Calculated properties

We ran GGA-PBEsol on neutral O<sub>i</sub> in L12 Fe<sub>3</sub>Ni (32-atom cell) and found that its mean density of states in a window of roughly ±0.4 eV centred on E<sub>F</sub> is 1.356 states/eV per atom and its near-E<sub>F</sub> spin polarization is 13.72 %.